Computed values

PBE run on ZrTi2N3 (space group P-3m1), neutral hydrogen in an interstitial position, simulation box of 24 atoms finished: largest displacement of a host atom = 0.104 Å
r2SCAN run on C15 NaPt2 (space group Fd-3m), neutral oxygen in an interstitial position, simulation box of 24 atoms finished: largest displacement of a host atom = 0.242 Å
PBEsol run on ordered W0.5Mo0.5O3 (space group P4mm), neutral oxygen-site vacancy (next to 1 W), simulation box of 32 atoms finished: largest displacement of a host atom = 0.436 Å
PBEsol run on Li8TiO6 (space group P6_3cm), neutral fluorine in an interstitial position, simulation box of 30 atoms finished: largest displacement of a host atom = 1.835 Å
r2SCAN run on anti-Ruddlesden-Popper Ca4Sb2O, neutral lithium in an interstitial position, simulation box of 35 atoms finished: largest displacement of a host atom = 0.248 Å
PBEsol run on Sc4InN5 (space group R-3m), neutral N interstitial, 30-atom cell finished: largest displacement of a host atom = 0.591 Å
PBE run on cubic disodium sulfide, neutral sulfur interstitial, simulation box of 48 atoms finished: largest displacement of a host atom = 1.031 Å
PBEsol run on TaMoN2 (space group P-3m1), neutral carbon in an interstitial position, simulation box of 36 atoms finished: largest displacement of a host atom = 0.298 Å
PBEsol run on Ga2S2Se (space group Cc), neutral gallium interstitial, simulation box of 30 atoms finished: largest displacement of a host atom = 1.030 Å
PBE+D3(BJ) run on Ga4TeSe2S (space group P3m1), neutral Ga interstitial, 32-atom cell finished: largest displacement of a host atom = 0.256 Å
r2SCAN run on YScSi2O7 (space group C2), neutral oxygen-site vacancy (site 2 of 4), simulation box of 33 atoms finished: largest displacement of a host atom = 0.191 Å
r2SCAN run on Hf8N5 (space group P-4m2), neutral O interstitial, 26-atom cell finished: largest displacement of a host atom = 0.031 Å
PBE run on zinc-blende InP (space group F-43m), neutral H interstitial, 32-atom cell finished: largest displacement of a host atom = 0.474 Å
PBEsol run on TiNiGe (space group Pnma), neutral H interstitial, 24-atom cell finished: largest displacement of a host atom = 0.088 Å
rVV10 run on chromium silicon telluride (space group R-3), neutral chromium interstitial, simulation box of 30 atoms finished: largest displacement of a host atom = 0.129 Å
PBE run on rock-salt cadmium(II) oxide, neutral hydrogen in an interstitial position, simulation box of 32 atoms finished: largest displacement of a host atom = 0.197 Å
PBEsol run on PbFCl-type BaFI, neutral iodine interstitial, simulation box of 24 atoms finished: largest displacement of a host atom = 1.475 Å
PBEsol run on zincite (zinc(II) oxide), neutral copper in an interstitial position, simulation box of 36 atoms finished: largest displacement of a host atom = 1.093 Å
PBEsol run on CaMgZn4As4 (space group P-1), neutral copper in an interstitial position, simulation box of 30 atoms finished: largest displacement of a host atom = 0.610 Å
PBEsol run on Al2GaBNP3 (space group Amm2), neutral B interstitial, 32-atom cell finished: largest displacement of a host atom = 0.771 Å
PBEsol run on La2Sb (space group I4/mmm), neutral hydrogen in an interstitial position, simulation box of 30 atoms finished: largest displacement of a host atom = 0.113 Å
PBEsol run on phenacite-type germanium(IV) nitride, neutral nitrogen interstitial, simulation box of 28 atoms finished: largest displacement of a host atom = 1.230 Å
PBE+D3(BJ) run on W3MoS2Se6 (space group P3m1), neutral oxygen in an interstitial position, simulation box of 36 atoms finished: largest displacement of a host atom = 1.564 Å
PBE+D3(BJ) run on MoSSe (space group P-6m2), neutral lithium in an interstitial position, simulation box of 36 atoms finished: largest displacement of a host atom = 1.420 Å
PBEsol run on Hf3Si3N8 (space group R3), neutral Cu interstitial, 28-atom cell finished: largest displacement of a host atom = 0.242 Å
PBEsol run on HfZr2GeO8 (space group Pm), neutral Li interstitial, 24-atom cell finished: largest displacement of a host atom = 0.348 Å
r2SCAN run on Hf2ZrGeO8 (space group P2/m), neutral lithium in an interstitial position, simulation box of 24 atoms finished: largest displacement of a host atom = 0.348 Å
r2SCAN run on scheelite lanthanum niobate, neutral argon in an interstitial position, simulation box of 24 atoms finished: largest displacement of a host atom = 0.564 Å
PBE run on Ga3PAs2 (space group P3m1), neutral arsenic interstitial, simulation box of 36 atoms finished: largest displacement of a host atom = 1.435 Å
PBEsol run on ordered Hf0.75Ti0.25O2 (space group I-42m), neutral fluorine in an interstitial position, simulation box of 24 atoms finished: largest displacement of a host atom = 0.890 Å
PBE run on wurtzite zinc(II) sulfide, neutral hydrogen in an interstitial position, 36-atom supercell at -0.5% (0001) epitaxial strain finished: largest displacement of a host atom = 0.531 Å
PBE run on Sn2GeSi (space group R3m), neutral O interstitial, 28-atom cell finished: largest displacement of a host atom = 0.519 Å